DFT results

When Cu$_3$N (Pm$\bar{3}$m) (+1.6% biaxial (110) strain at constant perpendicular cell length) is calculated with LDA, the energy relative to the unstrained cell is 6.294 meV/atom and the mean in-plane stress, positive in tension is 4.826 GPa.
When PdMn$_2$Hf$_3$ (P4/mmm) ((110)-plane biaxial strain: +2%) is calculated with SevenNet-0 (machine-learned potential), the energy relative to the unstrained cell is 6.339 meV/atom and the mean in-plane stress, positive in tension is 2.972 GPa.
When Pb7SnS6Se2 (P2/m) (+3% biaxial strain in the (100) plane) is calculated with PBEsol, the energy relative to the unstrained cell is 13.78 meV/atom and the mean in-plane stress, positive in tension is 2.859 GPa.
We ran PBEsol on CuLu$_3$O$_6$ (P$\bar{1}$) (uniaxial strain ε = -1.5% along [010]) and found that its energy relative to the unstrained cell is 2.626 meV/atom and its uniaxial stress, positive in tension is -4.416 GPa.